Calculated properties

formula & space group & system & functional & remark & ratio to the clean film's ballistic conductance (along the same crystal direction) \\
\hline
NbP (niobium phosphide) & I41md, no. 109 & self-supporting film (orientation (112), thickness 0.66 nm), 6-atomic-layer slab with inequivalent surfaces, ordered H overlayer adsorbed on the Nb-terminated top at a coverage of 3.4 atoms nm⁻², current in the [11-1] direction at 300 K & RPBE on rescaled r2SCAN geometries & not checked against measurements; for the clean film: functionals differ widely on its moments & 0.585 \\